Computed values

[optPBE-vdW] CuNb2S5O (#1): cell volume per atom = 21.5 Å³/atom